Computed values

Formula  Symmetry  System  Method  Remark  Result
tetragonal Hf₈Ru₃Pd  P4/mmm  -  DFT-PBEsol  -  density of states within about 0.4 eV of the Fermi level 0.888 states/eV per atom; shear modulus (Hill average) 74.10 GPa; Young's modulus (Hill average) 192.2 GPa; elastic constant C11 279.7 GPa; elastic constant C12 101.5 GPa; elastic constant C13 114.4 GPa
Hf3TiPt6  Amm2  -0.5% biaxial strain in the (001) plane  mBEEF  -  calculated band gap 0.00 eV
orthorhombic Ag₃AsS₄  Pmn2₁  -  DFT-HSE06  -  mean electron effective mass 0.21 m_e
Ca2Au2AsSb  P3m1  +3% biaxial strain in the (0001) plane, other dimensions held  DFT (LDA)  -  density of states within about 0.2 eV of the Fermi level 0.103 states/eV per atom
tetragonal Co₂PtCu  P4mm  -  DFT (LDA)  without LO-TO splitting  highest zone-center phonon frequency 288 cm-1
orthorhombic TaAsSe  Immm  -  DFT-r2SCAN  -  formation energy -0.61 eV/atom
monoclinic In₂Al₂P₃Sb  Cm  using the Ga₂Al₂P₃Sb cell parameters  LAK  -  calculated smallest direct gap 1.018 eV
Gd2Mn2O7  C2/m  -1.2% uniaxial strain along [100]  PBEsol+DMFT  -  largest lasting moment of a d shell in the paramagnet 2.809 μB; largest instantaneous moment of a d shell 3.094 μB